Calculated properties

a single zinc atom on the (0001) face of titanium (without surface reaction) was studied in RPBE (remark: the same calculation in r2SCAN+rVV10 missed its lab check; the slab's magnetism may be an artefact), where its binding energy against the free atom (positive if bound) equals 1.19 eV.
Within RPBE + harmonic transition-state theory on rescaled rev-vdW-DF2 geometries and vibrations, outward diffusion of N at the stepped Mo(321) surface (the most weakly bound atom of an adsorbed layer of 5.4 N atoms/nm² (3 per cell), with the others left on the surface, from its most stable site 2.15 to 4.3 Å deep to that up to 2.15 Å deep) (remark: not checked against measurements; a whole plane shifted sideways, so it may depend on the slab's size) is found to have a log10 of the rate constant in s⁻¹ (200 °C) of 1.7, a log10 of the rate constant in s⁻¹ (300 °C) of 3.7 and a log10 of the rate constant in s⁻¹ (400 °C) of 5.1.
Within BEEF-vdW on rev-vdW-DF2 geometries, an ordered monolayer of the carboxylic acid C19H38O2 (R-COOH → RCOO* + ½ H2, R = octadecyl) on bare TiN(100) (3.2 molecules per nm², 2 per cell) (remark: this kind of calculation missed its lab check; such changes were mostly too negative) is found to have a change in work function on coating of 0.29 eV.
The band of the Si-O stretch of OH bonded to Hf and Si (mixed with the torsion of OH bonded to Si; 2 modes per cell) at the reacting site before the step Hf-O-H* + Ti(OMe)4 → Hf-O-Ti(OMe)3* + MeOH (earlier: HfCl4 binds at O-H and loses Cl as HCl, then H2O replaces the grafted group's Cl with OH, releasing HCl (three times)) on α-cristobalite SiO2(101) surface with 4.9 single silanol groups per nm² (simulation cell of 1.6 nm²) was studied in r²SCAN+rVV10 (remark: such values missed their lab check in r2SCAN+rVV10), where its harmonic wavenumber of the band's lowest mode equals 839 cm-1, its harmonic wavenumber of the band's highest mode equals 857 cm-1, its harmonic wavenumber (as seen by a field normal to the surface) equals 856 cm-1 and its harmonic wavenumber (as seen by a field parallel to the surface) equals 842 cm-1.
A Ga atom (bonded to 4 O; 3.92 Å from the defect) at interstitial H (charge -1; as H on metal; nearest metals In at 1.7 Å, In at 2.3 Å, Ga at 3.0 Å, In at 3.1 Å and Ga at 3.1 Å) in amorphous In-Ga mixed oxide with a molar In-to-Ga ratio of 1:2 was studied in LAK on r²SCAN geometries (remark: such values missed their lab check; a learned potential made the glass; usually not the lowest form at this charge; the sign means little, as η is near 1), where its quadrupole coupling C_Q of ⁷¹Ga equals 18.3 MHz.
Within HSE06 on r²SCAN geometries, an O atom (bonded to 3 Ga; 3.51 Å from the defect) at interstitial H (charge -1; as a hydroxyl; nearest metals Ga at 2.5 Å, Zn at 2.5 Å, Ga at 2.6 Å, Ga at 2.7 Å and Ga at 2.9 Å) in amorphous Ga-Zn oxide (Ga:Zn = 5:1) (remark: such values missed their lab check; a learned potential made the glass; metals trap two of the electrons) is found to have a quadrupole coupling C_Q of ¹⁷O of 5.32 MHz.
A Ru-on-Sn substitution (Ru_Sn) in rutile SnO2 (#136) (charge 0, spin 1, about D2h symmetry, nucleus: O with 3 Sn at 2.06 to 2.07 Å, 4.25 Å from the atom with the most spin, mean of 8 alike) was studied in r²SCAN on HSE06 geometries (remark: in a test radical the isotropic part was over 25% off the all-electron value), where its isotropic ¹⁷O hyperfine coupling a equals -0.91 MHz and its axial ¹⁷O hyperfine coupling b (A∥ = a + 2b) equals -0.36 MHz.
an O vacancy with 2 H atoms added near the interface between amorphous Al2O3 and β-Ga2O3(-201) (3.3 Å from interface 1 on the β-Ga2O3 side) was studied in r²SCAN (remark: one site in one model; a metastable level in HSE06; the passivant doesn't stay bonded at the defect; the same calculation in HSE06 missed its lab check), where its transition level above valence band of β-Ga2O3 (+4/+3) equals 2.81 eV.
A Zn atom (bonded to 4 O; 3.67 Å from the defect) at an O vacancy holding one H (charge +1; as H on metal; the missing O was bonded to 1 In and 3 Zn; nearest metals In at 2.0 Å, Zn at 2.1 Å, Zn at 2.3 Å, Zn at 3.1 Å and Zn at 3.2 Å) in amorphous In-Zn mixed oxide with a molar In-to-Zn ratio of 1:5 was studied in r²SCAN (remark: not checked against measurements; a learned potential made the glass; without the cell's charged background, about 0.2 eV higher per unit of positive charge; with the core hole its sign may differ), where its initial-state Zn 1s binding-energy shift (relative to its element's mean in the defect-free film) equals -0.16 eV and its initial-state Zn 1s binding-energy shift (relative to the same atom without the defect) equals 0.02 eV.
Within r²SCAN on r²SCAN+rVV10 geometries, a surface Si atom (bonded to 3 Ge, and to N of the adsorbate; 0.4 Å below the adsorbate-free surface's top heavy atom) beside reacted HfCp(NMe2)3 (split into C9H17HfN2 (on Ge) and C2H6N (on Si)) on Si0.5Ge0.5(100)-p(2×2) (clean, asymmetric-dimer model) (adsorbate coverage of 0.82 per nm²) (remark: one random arrangement of the alloy; other products may be lower) is found to have a Bader charge of Si (ground state) of 1.11 e and a Bader charge of Si (with the core hole, counting its charge) of 0.37 e.
A Zn atom (neighbours O at 1.95, 1.98 and 2.02 Å; H at 1.76 Å; nearest metal Zn at 2.90 Å; 1.76 Å from the defect) at an O vacancy holding two H (charge +2; as one H on metal and a hydroxyl; the missing O was bonded to 4 Zn; nearest metals Zn at 1.9 Å, Zn at 1.9 Å, Zn at 2.1 Å, Zn at 3.2 Å and Zn at 3.4 Å) in amorphous In-Zn mixed oxide with a molar In-to-Zn ratio of 1:3 was studied in LAK on r²SCAN geometries (remark: such values missed their lab check; a learned potential made the glass), where its quadrupole coupling C_Q of ⁶⁷Zn equals 12.2 MHz and its field-gradient asymmetry η equals 0.68.
gaseous CoCp(PF3) (name: (cyclopentadienyl)(trifluorophosphine)cobalt) was studied in ωB97M-V//ωB97X-D3(BJ) (remark: not checked against measurements), where its vertical ionization energy equals 7.60 eV, its adiabatic electron affinity equals 1.12 eV and its anion vertical detachment energy equals 1.92 eV.
interstitial H near the interface of SiO2 on Si0.75Ge0.25(001) strained to Si (on the a-SiO2 side, 0.9 Å from interface 2, bonds: 1 O at charge +1, 1 Si at charge -1) was studied in HSE06 (remark: one site in one model), where its net spin moment (charge state -1) equals 0.00 μB, its length of the H atom's shortest bond, to Si (charge state -1) equals 1.526 Å and its intrinsic atomic orbital (IAO) charge of the H atom (charge state -1) equals -0.26 e.
Within PBEsol on HSE06 geometries, the complex formed by a P-on-Si substitution and a F interstitial (P_Si–F_i) in 4H-SiC (4H polytype, charge +1, spin 1/2, on the quasi-cubic site of Si, about C1 symmetry, nucleus: C with 1 P at 1.80 Å and 3 Si at 1.89 to 1.93 Å, 2.65 Å from the atom with the most spin) (remark: this charge is never the stable one) is found to have an isotropic ¹³C hyperfine coupling a of 13.7 MHz, an axial ¹³C hyperfine coupling b (A∥ = a + 2b) of 2.95 MHz and a net spin on the atom (in its Voronoi cell) of 0.026 electrons.
H2O2 adsorbed on Ir(111) precovered with 2.9 CH2CHCH2 per nm² (1.03 nm² cell) was studied in rev-vdW-DF2, where its net Bader charge on the adsorbate equals -0.10 e, its work function change on adsorption equals 0.58 eV and its highest harmonic wavenumber of the adsorbate equals 3229 cm-1.
Within LAK on r²SCAN geometries, an O atom (bonded to 3 In; 2.72 Å from the defect) at interstitial H (charge -1; as a hydroxyl; nearest metals Zn at 2.4 Å, In at 2.7 Å, In at 2.8 Å, In at 2.8 Å and Ga at 3.4 Å) in a-InGaZnO (In:Ga:Zn = 4:2:3) (remark: such values missed their lab check; a learned potential made the glass; it may ionize in a larger cell; metals trap two of the electrons, and in HSE06 such forms are almost never as stable as charge +1; includes a lasting rearrangement of the glass) is found to have a quadrupole coupling C_Q of ¹⁷O of 5.65 MHz.